DFT results

We ran AM05 on Cd2MgSSe2 [No. 44] (-1.2% biaxial strain in the (001) plane) and found that its volume is 26.3 Å³/atom.
When AlAsIn2Sb2 [No. 8] is calculated with PBEsol, the volume is 30.5 Å³/atom.